Within OFR2, Ca2Cd2AsS2Cl in Imm2, orthorhombic is found to have an electron effective mass m* of 0.19 m₀.

Within DFT-r2SCAN, BaSbO3 in R-3, rhombohedral is found to have an electron effective mass m* of 0.29 m₀.

Within AM05, MgSc2O4 in Cmcm, orthorhombic is found to have an electron effective mass m* of 1.12 m₀.

CdSn2I3Br3 in Cm, monoclinic was studied in DFT-HSE06, where its electron effective mass m* equals 0.42 m₀.

Within DFT-r2SCAN, Li2BaSrP2 in P-3m1, trigonal is found to have an electron effective mass m* of 0.51 m₀.

Within DFT-PBEsol, Au2CdSiS4 in Pmn21, orthorhombic is found to have an electron effective mass m* of 0.44 m₀.

LiLa2CuO2Se2 in P-4m2 was studied in DFT-r2SCAN, where its electron effective mass m* equals 0.51 m₀.

Within DFT-r2SCAN, KLiBeTe2 in P3m1 is found to have an electron effective mass m* of 0.22 m₀.

Within GLLB-SC, GeSSe in I212121, orthorhombic is found to have an electron effective mass m* of 0.74 m₀.

Sr2NiI6 in C2/m, monoclinic was studied in DFT-HSE06, where its electron effective mass m* equals 0.80 m₀.

Within DFT-PBEsol, GaAlPSb in P3m1, trigonal (remark: doubtful: the gap is so narrow that the bands may be inverted) is found to have an electron effective mass m* of 0.19 m₀.

Within DFT-r2SCAN, Mg2Cd2ZnS5 in Imm2 is found to have an electron effective mass m* of 0.22 m₀.